DFT results

ScIn2N3 [No. 164], -2.25% biaxial strain in the (0001) plane, other dimensions held by PBEsol -> calculated band gap 1.4 eV
Zr3SnO8 [No. 215] by HSE06 (remark: without LO-TO splitting) -> highest zone-center phonon 740 cm-1
GdTi2Mn3 [No. 123] by MACE-MPA-0 (machine-learned potential) (remark: not the ground state; without LO-TO splitting) -> highest zone-center phonon 210 cm-1
VNIF3 [No. 2] by PET-MAD-S 1.6+D3(BJ) (machine-learned potential) (remark: without LO-TO splitting) -> highest zone-center phonon 1116 cm-1
ordered In0.75Ga0.25N [No. 166] by r²SCAN -> lattice constant a 3.217 Å, lattice constant c 31.61 Å, density 8.269 g/cm³, mean distance to the nearest neighbour 2.260 Å
TiTaC [No. 109] by SevenNet-l3i5 (machine-learned potential) -> elastic constant C44 73.24 GPa, Poisson's ratio (Hill average) 0.332, longitudinal speed of sound in a polycrystal 5.059 km/s, transverse speed of sound in a polycrystal 2.537 km/s, elastic Debye temperature 354.2 K
AlPOTeSe2 [P1] by SevenNet-l3i5 (machine-learned potential) -> formation energy -0.8 eV/atom
Cu2Sn [No. 225] by HSE06 -> lowest optical phonon at the zone centre (negative if imaginary) 112.8 cm⁻¹
Rh2PdSb [I4/mmm] by LDA -> density of states within about 0.2 eV of the Fermi level 0.965 states/eV per atom, mean Fermi velocity 3.224 10⁵ m/s
GaIn3P3Sb [No. 8] by r²SCAN -> density 4.930 g/cm³, mean distance to the nearest neighbour 2.537 Å, lattice constant a 15.63 Å, lattice constant b 4.201 Å, lattice constant c 7.278 Å, β of the conventional cell 117.6 °
La3YS8 [No. 1] by PBEsol -> hole mass (harmonic mean over directions) 0.810 m_e
15R-zinc sulphide, +4.5% biaxial strain in the (0001) plane by HSE06 (remark: doubtful: a label or description may not fit the structure that was computed) -> calculated band gap 3.0 eV [measured: unstrained ZnS (β, F-43m): band gap = 3.54 eV (300 K)]
SrCaAg2Ga2 [No. 164] by HSE06 -> calculated band gap 0.0 eV
Zr3PtSe8 [No. 164] by rVV10 -> formation energy -1.1 eV/atom
ScLiZnAl [F-43m] by PBEsol -> formation energy -0.3 eV/atom
TlInS [No. 63] by PBEsol -> density of states within about 0.2 eV of the Fermi level 0.196 states/eV per atom
AcCuOTe [No. 129], +1% biaxial strain in the (001) plane by DD-RSH-CAM -> calculated smallest direct gap 2.644 eV
MgPtCuPb [No. 216] by WC -> calculated band gap 0.0 eV
TlNbO4 [P2/c] by r²SCAN -> lowest optical phonon at the zone centre (negative if imaginary) 84.13 cm⁻¹
MoRu2Al [No. 123] by SCAN+rVV10 -> calculated band gap 0.0 eV
HfZnNiAl [No. 216] by r²SCAN -> density 9.299 g/cm³, mean distance to the nearest neighbour 2.674 Å, lattice constant a 6.174 Å, mean distance from the Zn site to its 8 nearest neighbours 2.674 Å
Ge2Sn3 [R3m] by PET-MAD-S 1.6 (machine-learned potential) -> shear modulus (Hill average) 21.09 GPa, Young's modulus (Hill average) 55.07 GPa, elastic constant C11 77.99 GPa, elastic constant C12 34.21 GPa, elastic constant C13 28.36 GPa, elastic constant C33 87.87 GPa
NaTlSe2S [Cm] by PET-OMAD-S (machine-learned potential) (remark: doubtful: it relaxed to a cell whose proportions differ from the given one's by over 8%) -> formation energy -0.4 eV/atom
SrCu2Se2 [P-3m1] by HISS+SOC -> lowest optical phonon at the zone centre (negative if imaginary) 53.37 cm⁻¹